Computed values

Calculations on VFeCo$_{2}$ [Fm$\bar{3}$m] with r2SCAN meta-GGA yield a total magnetic moment per atom of 1.6 μB per atom.

Calculations on W2Mo2N3F9 [P1] with r2SCAN+U yield a total magnetic moment per atom of 0.0 μB per atom.

Calculations on Nb$_{4}$WSi$_{3}$ [I4/mcm] with r2SCAN meta-GGA yield a total magnetic moment per atom of 0.0 μB per atom.

Calculations on ThFeCo4 [P-6m2] with r2SCAN meta-GGA yield a total magnetic moment per atom of 1.4 μB per atom.

Calculations on Rh$_{2}$IrO$_{6}$ [P2$_{1}$/c] with r2SCAN meta-GGA (remark: the magnetic order is undecided) yield a total magnetic moment per atom of 0.1 μB per atom.

With r2SCAN+rVV10, we obtain for K4SrU3O12 [Im-3m] a total magnetic moment per atom of 0.0 μB per atom.

Calculations on TlBr [R-3] with DFT (PBE) yield a total magnetic moment per atom of 0.0 μB per atom.

Calculations on FePO4 [I-4] with r2SCAN+U yield a total magnetic moment per atom of 0.0 μB per atom.

Calculations on Rb$_{2}$OsO$_{4}$ [P$\bar{6}$2m] with r2SCAN meta-GGA yield a total magnetic moment per atom of 0.0 μB per atom.

With r2SCAN+D4, we obtain for YCuCl$_{4}$ [Pc] a total magnetic moment per atom of 0.0 μB per atom.

Calculations on Ba3P14 [P1] with r2SCAN+rVV10 yield a total magnetic moment per atom of 0.0 μB per atom.

With r2SCAN meta-GGA, we obtain for YbMg$_{2}$As$_{2}$ [P$\bar{3}$m1] a total magnetic moment per atom of 0.0 μB per atom.

Calculations on Ba$_{3}$Bi$_{2}$TeO$_{9}$ [P$\bar{3}$m1] with HSE06 hybrid DFT yield a total magnetic moment per atom of 0.0 μB per atom.

With r2SCAN+rVV10, we obtain for elpasolite CLLB [Fm$\bar{3}$m] a total magnetic moment per atom of 0.0 μB per atom.

With r2SCAN meta-GGA, we obtain for RbYO$_{2}$ [P6$_{3}$/mmc] a total magnetic moment per atom of 0.0 μB per atom.

With r2SCAN meta-GGA, we obtain for LiBF$_{4}$ (lithium tetrafluoroborate) [P3$_{1}$21] a total magnetic moment per atom of 0.0 μB per atom.

With DFT (PBE), we obtain for Ca$_{2}$La$_{2}$S$_{5}$ [C2/m] a total magnetic moment per atom of 0.0 μB per atom.

Calculations on AuPb$_{2}$ [I4/mcm] with DFT (PBE) yield a total magnetic moment per atom of 0.0 μB per atom.

With r2SCAN meta-GGA, we obtain for LiEuS$_{2}$ [R$\bar{3}$m] a total magnetic moment per atom of 1.5 μB per atom.

With r2SCAN meta-GGA, we obtain for BaPdBi [Pnma] a total magnetic moment per atom of 0.0 μB per atom.

With r2SCAN+U, we obtain for CaCo$_{2}$O$_{4}$ [P$\bar{6}$] a total magnetic moment per atom of 0.0 μB per atom.

Calculations on BaMn$_{2}$Ge$_{2}$ [I4/mmm] with r2SCAN meta-GGA yield a total magnetic moment per atom of 0.0 μB per atom.

With r2SCAN meta-GGA, we obtain for Rb$_{2}$AgIrF$_{6}$ [Fm$\bar{3}$m] a total magnetic moment per atom of 0.0 μB per atom.

Calculations on Nd$_{4}$N$_{2}$Se$_{3}$ [C2/c] with r2SCAN meta-GGA (remark: 4f moments left out) yield a total magnetic moment per atom of 0.0 μB per atom.

Calculations on Y$_{2}$Fe$_{3}$Os [R$\bar{3}$m] with DFT (PBE) yield a total magnetic moment per atom of 0.9 μB per atom.

With r2SCAN meta-GGA, we obtain for NbSe$_{2}$Br$_{2}$ [C2/m] a total magnetic moment per atom of 0.0 μB per atom.

Calculations on KEu2BiO [P4/mmm] with r2SCAN meta-GGA yield a total magnetic moment per atom of 2.8 μB per atom.

With r2SCAN+U, we obtain for AgNiMoF$_{6}$ [R3] a total magnetic moment per atom of 0.6 μB per atom.

With r2SCAN meta-GGA, we obtain for Ba$_{2}$HfSnO$_{6}$ [I4/mmm] a total magnetic moment per atom of 0.0 μB per atom.

With r2SCAN meta-GGA, we obtain for PbHfO$_{3}$ (lead hafnate) [R3c] a total magnetic moment per atom of 0.0 μB per atom.

With DFT (PBE), we obtain for Pd$_{6}$Pt$_{2}$Se [Cmmm] a total magnetic moment per atom of 0.0 μB per atom.

Calculations on Pd$_{3}$Ga [Pm$\bar{3}$m] with DFT (PBE) yield a total magnetic moment per atom of 0.0 μB per atom.